According to DFT-PBEsol, trigonal C4MoSiW2 [P3m1] (-1% equibiaxial strain in (0001)) has a cell volume per atom of 12 Å3/atom.

At the PET-OMat-S (machine-learned potential) level, Ruddlesden–Popper O7Sr3V2 shows a cell volume per atom of 13 Å3/atom.